An O atom (bonded to 2 In and 1 Zn; to 3 In and 1 Zn without the defect; 3.68 Å from the defect) at interstitial H (charge -1; as a hydroxyl; nearest metals Zn at 2.5 Å, In at 2.6 Å, In at 2.6 Å, Zn at 2.7 Å and In at 2.9 Å) in a-In-Zn-O (cation ratio In:Zn = 2:1) was studied in LAK on r2SCAN geometries (remark: such values missed their lab check; a learned potential made the glass; it may ionize in a larger cell; metals trap two of the electrons, and in HSE06 such forms are almost never as stable as charge +1; includes a lasting rearrangement of the glass), where its ¹⁷O C_Q equals 3.79 MHz.
Within LAK on r2SCAN geometries, the nearest metal to an H on metal at interstitial H (charge -1) in amorphous In-Ga-Zn oxide (In:Ga:Zn = 1:4:1) (remark: such values missed their lab check; a learned potential made the glass; some sites include a lasting rearrangement of the glass; most sites probably have a lower form) is found to have an average absolute value of e²qQ/h (C_Q) for ⁶⁷Zn at 5 such sites occupied by zinc of 24.8 MHz, a smallest absolute ⁶⁷Zn quadrupole coupling constant C_Q among 5 sites occupied by Zn of 15.6 MHz, a highest absolute value of C_Q(⁶⁷Zn) across 5 Zn-occupied sites of 30.7 MHz, a site-to-site variation in the absolute ⁶⁷Zn quadrupole coupling constant C_Q (1σ, 5 zinc sites) of 5.8 MHz, a magnitude of the ⁷¹Ga quadrupole coupling constant C_Q, averaged over 21 sites where the metal is Ga of 19.4 MHz and an absolute ⁷¹Ga C_Q (lowest of 21 sites where that metal is Ga) of 5.7 MHz.